Calculated properties

At the LAK on r2SCAN geometries level, an O atom (bonded to 1 Ga and 3 Zn at 1.88 to 2.20 Å) in amorphous In-Ga-Zn-O (In:Ga:Zn = 1:1:4) (non-defective cell, melt-quench realization 1) (remark: such values missed their lab check; a learned potential made the glass) shows a quadrupole coupling C_Q of ¹⁷O of -2.31 MHz.